We ran rev-vdW-DF2 on tetragonal Fe₃Ni₂ (P4/mmm) and found that its computed bandgap is 0.00 eV. When monoclinic O₆Pb₂TiW (C2/m) is calculated with HISS, the computed bandgap is 0.00 eV. When Mg3SnZn3O7 (R3m) is calculated with r2SCAN, the computed bandgap is 0.00 eV. When monoclinic Au₂Pd₆Re (C2/m) is calculated with r2SCAN-L, the computed bandgap is 0.00 eV. When orthorhombic HfN₂V (Pmmn) is calculated with PBEsol (remark: not the ground state; doubtful), the computed bandgap is 0.00 eV. We ran PBEsol+DMFT on tetragonal Cr₂HgO₄ (I4₁/amd) and found that its computed bandgap is 1.89 eV. We ran HSEsol+SOC on trigonal Al₂C₂Cr₃Hf (P3m1) and found that its computed bandgap is 0.00 eV. When orthorhombic Co₅Ni₃PdPt (Amm2) is calculated with PBEsol, the computed bandgap is 0.00 eV. We ran HSE06 on MgLi2SiS4 (I-42m) (on the lattice of MgLi2SiSe4) and found that its computed bandgap is 3.71 eV. When triclinic C₉H₅N (P1̄) (biaxial ε_∥ = +1.5%, (001) plane) is calculated with r2SCANh, the computed bandgap is 3.66 eV. We ran DD-PBE0 on tetragonal F₆LaNaTl₂ (I4/m) and found that its computed bandgap is 6.53 eV. We ran r2SCAN on Hf3Zr2CrN6 (P2/m) (+1% uniaxial strain along [100]) and found that its computed bandgap is 0.00 eV. We ran rev-vdW-DF2 on tetragonal AlPt₂Ti (P4/mmm) ((001) biaxial strain, ε_∥ = -3%, ε_⊥ = 0) and found that its computed bandgap is 0.00 eV. We ran HSE06 on TaSb (P213) (on the lattice of ScSb) and found that its computed bandgap is 0.00 eV. When monoclinic C₂₆H₁₆Se₂ (P2/c) is calculated with RS-DDH, the computed bandgap is 3.92 eV. When rhombohedral H₆RhY (R3̄m) ([0001] axis strained by -3%, remaining dimensions unchanged) is calculated with HSE06, the computed bandgap is 1.96 eV. When monoclinic BeMg₂Se₄Sn (C2/m) is calculated with HSE06, the computed bandgap is 0.66 eV. We ran r2SCAN+rVV10 on trigonal MoTe₈TiW₂ (P3m1) and found that its computed bandgap is 0.00 eV. We ran LDA on orthorhombic PtSi₃TiW (Amm2) and found that its computed bandgap is 0.00 eV. When Zr2CoSi3 (P63/mmc) is calculated with HISS, the computed bandgap is 0.00 eV. We ran LDA (VWN) on orthorhombic CrS₂ (Fmm2) and found that its computed bandgap is 0.51 eV. We ran PBEsol+D3 on triclinic C₇H₅Br₂NO₂ (P1̄) (under 1 GPa) and found that its computed bandgap is 2.64 eV. When tetragonal BaGeIr (P4/nmm) is calculated with BLYP, the computed bandgap is 0.00 eV. When Hg3Ag (Pmm2) is calculated with HSE06, the computed bandgap is 0.00 eV.